DFT results

[r2SCAN+rVV10] trigonal CeLi₂KSb₂ in P3̄m1: volume = 28.4 Å³ per atom
[r2SCAN meta-GGA] tetragonal MnUAsN in P4/nmm: heat of formation = -1.18 eV atom⁻¹